reaction Ir(CH2CHCHCH2)(Cp)* → Ir(CH2CHCHCH2)* + (Cp)* on Ir(111) precovered with 5.6 NH per nm², surface cell area 1.61 nm² by r2SCAN+rVV10//rev-vdW-DF2 (remark: the same calculation in rev-vdW-DF2 missed its lab check on clean surfaces' barriers; the layer has a lower arrangement that the search missed; counts from the reactant's rearranged layer; the top may be too high, as its layer is in a higher form than the reactant's; the search may have missed a lower arrangement of the layer; DFT didn't follow the whole path; it binds differently on the clean surface; the clean surface's value is doubtful) → energy of the transition state less that on the clean surface, both relative to the gas 1.97 eV
reaction Ru(Me-amd)2(CO)2* → Ru(Me-amd)2(CO)* + CO* on Ru(10-15) precovered with 10.6 B per nm², 1.69 nm² cell, Me-amd: N,N'-dimethylacetamidinate by r2SCAN+rVV10//rev-vdW-DF2 (remark: the same calculation in rev-vdW-DF2 missed its lab check on clean surfaces' barriers; the barrier may be far too high, as the path may not begin at the reactant's lowest pose; the saddle has no imaginary mode on a rigid slab; the surface itself rearranges; the search may have missed a lower arrangement of the layer; it binds differently on the clean surface) → energy of the transition state less that on the clean surface, both relative to the gas 2.49 eV
the reaction Rh(CH2CHCHCH2)(Cp)* → Rh(CH2CHCCH2)(Cp)* + H* on Rh(111) precovered with 10.2 O per nm², 1.57 nm² cell by rev-vdW-DF2 (remark: this method missed its lab check on clean surfaces' barriers; it binds differently on the clean surface) → energy of the transition state less that on the clean surface, both relative to the gas 1.79 eV
H loss from adsorbed CH<sub>3</sub>CH(CH<sub>3</sub>)OH to give CH<sub>3</sub>CH(CH<sub>2</sub>)OH* and H* on Mo(110) after preadsorption of 2.3 C5H5 per nm², surface cell area 1.75 nm² by rev-vdW-DF2 (remark: this method missed its lab check on clean surfaces' barriers; the clean surface's cell may differ in width) → energy of the transition state less that on the clean surface, both relative to the gas 0.27 eV